Calculated properties

We ran r2SCAN on B3As2Sb (space group P3m1) (-0.75% (10-10) biaxial strain) and found that its cell volume per atom is 15 Å^3/atom.
When YAuOS (space group Cmme) is calculated with MACE-MPA-0+D3(BJ) (machine-learned potential), the lowest optical phonon frequency at Γ (imaginary shown as negative) is 46.84 1/cm.
When RuMo5Al2 (space group P-4m2) is calculated with PBEsol, the bulk elastic modulus is 243 GPa.
We ran N12 on Co2Fe3 (space group C2/m) and found that its magnetic moment per atom is 2.2 μB per atom.
When NbTa4 (space group I4/mmm) is calculated with HSE06, the near-Fermi-level density of states (DOS, window half-width ≈ 0.2 eV) is 1.140 states/eV per atom.
When Ti3TaNb2W3Al3 (space group Cmm2) is calculated with r2SCAN, the ΔEf is -0.3 eV per atom.
When Y2InTaO7 (space group Ama2) is calculated with HSE06+BSE, the EB of the lowest-lying direct exciton is 0.610 eV and the BSE refractive index at 589 nm is 2.125.
When CdPtSn2O6 (space group Cmmm) (pressure: 3 GPa) is calculated with rev-vdW-DF2, the cell volume per atom is 13 Å^3/atom.